Computed values

C2 F1 Y4 (space group No. 74), (101) surface
functional: r2SCAN
surface energy: 1.21 J/m2

Ag2MgGeTe4 (space group I-42m), (102) surface
functional: r2SCAN
surface energy: 0.31 J/m2

K2 S5 Sn2 (space group No. 15), (110) surface
functional: r²SCAN+rVV10
surface energy: 0.29 J/m2

kesterite Ag2ZnSnTe4, (110) surface
functional: r²SCAN+rVV10
surface energy: 0.51 J/m2